formula	space group	case	functional	electron affinity [eV]
InSbTe2	R3m	(11-20) surface, 4.3 Å film	WC	3.64
Cd₂ZnSSe₂ (11-20) surface	P3m1	8.3 Å film	r2SCAN+D4	4.02